HfZr2PtAu2Al3 in Amm2
functional: LAK
calculated band gap: 0.00 eV

K3F2Br in Immm, (100)-oriented surface, 8.5 Å film
functional: r2SCAN
calculated band gap: 4.49 eV